Simulation summary

crystal  space group  method  interband ε2 averaged over 800–2500 nm
Y₂MgIr₄Sn₃  P-4m2, tetragonal  r2SCAN meta-GGA  30